DFT-r2SCAN predicts that the Mg2Ag3In (10-10) surface [#164] (4.1 Å thick film) has an average nearest-neighbour interatomic distance of 2.742 angstrom, a slab thickness d between the centres of the outermost atoms of 2.681 angstrom and a shortest interatomic distance of 2.672 angstrom.

DFT-PBEsol gives Nb8Co [I4/mmm] a mean atomic volume of 17 Å³/atom.

DFT-PBEsol gives the (100) surface of Zr2ZnAl [I4/mmm] (4.3 Å film) an E_vac − EF of 3.6 eV.

DFT-PBEsol gives a neutral As-on-Rh antisite (AsRh) (12-fold site) in SrRh6As4 [#187] (33 atoms/cell) an average DOS within approximately ±0.4 eV of the Fermi level of 0.477 states/eV per atom.

DFT-PBEsol gives the (100) surface of Hg3Zn2Te5 [C2] (5.0 Å film) an E_surf of 0.3 J/m2.

evGW@r²SCAN predicts that BaPtO3 [#186] has a computed band gap of 4.5 eV.

PBEsol+SOC predicts that a neutral missing Al atom (VAl) in Ga2AlP3 [#9] (48 atoms/cell) (remark: doubtful: the moment doesn't fit the electron count, so bands are partly filled on this k-mesh) has a net μ_spin per cell of 1.499 μ_B, a highest spin magnetic moment among all atomic sites of 0.233 μ_B and a maximum absolute m_orb over all atomic sites of 0.001 μ_B.

SCAN+rVV10 gives La6GeSe5 [#12] an average DOS within approximately ±0.4 eV of the Fermi level of 0.477 states/eV per atom.

r²SCAN+SOC predicts that a neutral S interstitial (S(i)) in Cd8S7Se [#160] (48-site supercell, all Δμ = 0 relative to the elemental phases) (remark: doubtful: it includes the strain energy of another functional's geometry) has a formation energy E_f of 1.7 eV.

MS-B86bl predicts that Te-site Sb (SbTe) (site 1 of 2) in Pt4S3Se3Te2 [#1] (substitution level 1/4) (remark: doubtful: it includes the strain energy of another functional's geometry) has a substitution energy of 0.3 eV.

DFT-HSE06 gives the Cu2SnSSe2 (110) surface [#36] (11.8 Å thick film) (remark: doubtful: it includes the strain energy of another functional's geometry) an E_surf of 0.4 J/m2.

r²SCAN+SOC predicts that the BaPdZn2 (001) surface [#63] (7.6 Å thick film) (remark: doubtful: it includes the strain energy of another functional's geometry) has an E_surf of 0.7 J/m2.

DFT-PBEsol predicts that pyrochlore Gd2Ir2O7 has a lattice parameter a of 10.19 angstrom.

DFT (LDA) gives the (001) surface of Ti3ZnAl [Cmcm] (7.8 Å film) (remark: doubtful: it includes the strain energy of another functional's geometry) an E_surf of 2.0 J/m2.

HSE06+D3 gives a nanosheet of GaAlS3 [#36] (2 layers thick) an E_vac − E_VBM of 7.3 eV.

DFT-HSE06 predicts that RbTlIn2Cl4 [#10] has a compression modulus of 18 GPa.

HSE03 gives the TiNb2Mo3 (010) surface [#35] (11.3 Å thick film) an average DOS within approximately ±0.2 eV of the Fermi level of 0.985 states/eV per atom.

MACE-MPA-0 (machine-learned potential) predicts that the (11-20) surface of Ba2SnTe3 [P-3m1] (11.9 Å film) has an E_surf of 0.4 J/m2.

r²SCAN+D3(BJ)-ATM gives Cd substituting for Ca in Ca2PdAu [P4/mmm] (1 in 16) an average DOS within approximately ±0.4 eV of the Fermi level of 0.407 states/eV per atom.

DFT-PBEsol gives the BaAgSF (100) surface [#129] (4.2 Å thick film) an E_vac − E_CBM of 2.8 eV.

MS2 predicts that high tridymite (SiO2) (remark: doubtful) has a harmonic mean of the directional hole effective masses of 1.475 m_0.

DFT-PBEsol predicts that the MoMnGaC (11-20) surface [#164] (4.4 Å thick film) has an average DOS within approximately ±0.2 eV of the Fermi level of 0.631 states/eV per atom, a spin polarization P close to the Fermi level of 0.23 % and a highest spin magnetic moment among all atomic sites of 2.469 μ_B.

DFT-PBEsol gives MnGaSi [#139] a compression modulus of 151 GPa.

HSE06+D3(BJ) gives Sb-site Ge (GeSb) (3-fold site) in stibnite Sb2S3 (substitution level 1/16) (remark: doubtful: it includes the strain energy of another functional's geometry) a substitution energy of 0.8 eV.

DFT-r2SCAN gives Tl2HgSiTe4 [#121] a harmonic mean of the directional hole effective masses of 0.416 m_0.

OFR2 predicts that the FePdNi4 (110) surface [#12] (12.8 Å thick film) (remark: doubtful: it includes the strain energy of another functional's geometry) has an E_surf of 2.5 J/m2.

DFT-HSE06 predicts that Tl2CdGeSe4 [I-42m] has a computed band gap of 1.3 eV. Experimentally, it has a band gap of 1.71 eV (tetragonal).

PET-MAD-S 1.6 (machine-learned potential) predicts that Cu4Zn2Sn2SeS3Te4 [#8] has a compression modulus of 58 GPa.

DFT-HSE06 gives a neutral As interstitial (As(i)) in BeAs2 [#14] (48 atoms/cell) a computed width of the largest electronic gap close to EF of 0.960 eV, a computed HOMO-LUMO gap of 0.960 eV, a net μ_spin per cell of 1 μ_B and a highest spin magnetic moment among all atomic sites of 0.274 μ_B.

mBEEF gives N-site P (PN) (site 5 of 8) in ZnN6 [#1] (substitution level 1/24) a computed width of the largest electronic gap close to EF of 2.675 eV and a computed HOMO-LUMO gap of 2.675 eV.

DFT-PBEsol predicts that PbCdSn2Se3S [Cm] has a mean atomic volume of 25 Å³/atom.

PET-OMat-S (machine-learned potential) predicts that a neutral Mo-on-Nb antisite (MoNb) in Ti2NbMo5 [#139] (32-site supercell, all Δμ = 0 relative to the elemental phases) has a formation energy E_f of -0.2 eV.